First-principles data

| compound | space group | method | net moment [μB/atom] |
|---|---|---|---|
| Ca1 Pb1 | #123 | r2SCAN+rVV10 | 0.00 |